DFT results

When Ga4Pd2Sc (space group R-3m, No. 166) is calculated with AM05, the calculated band-gap energy is 0.00 eV.
We ran BEEF-vdW on FeOs3Ta12 (space group I4/mmm, No. 139) and found that its calculated band-gap energy is 0.00 eV.